DFT results

C1 W2 (P-31m), Sn-on-C substitution (SnC), lowest-energy inequivalent site; RPBE on r2SCAN geometries (remark: not checked against measurements); heat of solution of tin (references: bulk Sn, diamond-phase carbon) 7.38 eV
non-crystalline Y₂Si₂O₇, one Kr atom, deepest energy well in a single cell, centered 2.44 Å from the closest atom of the undisturbed matrix, with a closest contact of 2.82 Å between Kr and O; rev-vdW-DF2 on r2SCAN+rVV10 geometries (remark: not checked against measurements; a learned potential made the glass; bonds of the glass change); solution energy (relative to the free gas, negative if bound) 0.91 eV
Sn atom dissolved interstitially in amorphous W₃₉Si₂₃N₃₈, largest-void insertion with ionic relaxation, mean of the per-site values; PBEsol on r2SCAN geometries (remark: not checked against measurements; a learned potential made the glass; an estimate, as the glass settled further at some sites; the glass settled further at some sites); solution energy with respect to elemental bulk Sn 0.68 eV
Ir1 Si1 (Pnma), Re-on-Ir substitution (ReIr); PBEsol on r2SCAN geometries (remark: not checked against measurements); Re impurity formation energy, referenced to bulk Re and bulk Ir 1.35 eV